Simulation summary

We ran HSE06 on the point defect C_O in Sr2PO3N (Pnma) (on the 8d position, fractional coordinates 0.23, 0.53, 0.33) and found that its transition level above valence band (-1/-2) is 3.02 eV and its transition level below conduction band (-1/-2) is 2.23 eV.
We ran HSE06 on the point defect H_i in Ag2SnTe2S (Cmc21) (remark: further charges may be stable) and found that its transition level above valence band (+1/-1) is 0.52 eV and its transition level below conduction band (+1/-1) is 0.07 eV.
We ran r2SCAN with HSE06 band edges on the point defect N_O in strontium metaborate (SrB2O4) (Pbcn) (on the 8d position, fractional coordinates 0.21, 0.35, 0.15) and found that its transition level above valence band (+1/0) is 0.74 eV, its transition level below conduction band (+1/0) is 6.09 eV, its transition level above valence band (0/-1) is 3.00 eV and its transition level below conduction band (0/-1) is 3.83 eV.
When the point defect Pb_Bi in bismuth gallium oxide Bi25GaO39 (P1) (Wyckoff position 1a (0.25, 0.07, 0.58)) is calculated with HSE06, the transition level above valence band (+2/+1) is 0.57 eV, the transition level below conduction band (+2/+1) is 2.85 eV, the transition level above valence band (+1/-1) is 0.69 eV and the transition level below conduction band (+1/-1) is 2.74 eV.